First-principles data

Formula & Symmetry & System & Method & Remark & Largest on-site spin moment [Bohr magnetons] & measured \\
\hline
FeF3 & I41/amd & - & WC & - & 3.982 & FeF3 (pyrochlore, Fd-3m): ordered moment 3.32 μB (for Fe, neutron diffraction) \\
tetragonal Pt6IrFe & I4/mmm & (100)-oriented surface, 3.9 Å film & r2SCAN meta-GGA & doubtful: the result may have an error that comes from the set-up or the analysis & 3.527 & - \\
orthorhombic bismuth ferrite & - & - & HSE06 hybrid DFT & not the ground state & 4.155 & BiFeO3 (R3c): ordered moment 3.75 μB (for Fe) \\
ilmenite nickel titanate & - & (11$\bar{2}$0) surface, 10.0 Å film & r2SCAN+rVV10 & not the ground state & 1.672 & - \\
In15Ga9Te12As2Se10 & Cm & far pair & DFT-LDA & - & 0.000 & - \\
LaNiO6I & P312 & (11-20) surface, 10.4 Å film & HSE12s & - & 1.146 & - \\
HfVF6 & Fm-3m & - & r2SCAN+D3(BJ)-ATM & - & 2.411 & - \\
CsYMnBr6 & P312 & - & DFT (PBEsol) & - & 4.478 & - \\
Ga3Al2PAs4 & P1 & neutral Al-on-As antisite (site 4 of 4), 30-atom cell & PBEsol+D3(BJ) & - & 0.000 & - \\
BaVF$_{6}$ & #148 & (11$\bar{2}$0) surface, 7.4 Å film & TASK & - & 1.032 & - \\
Na$_{2}$IrO$_{4}$ & #12 & (001) surface, 10.4 Å film & HSE06 hybrid DFT & - & 0.505 & - \\
ScCrS$_{3}$ & #148 & - & optB88-vdW & - & 2.961 & - \\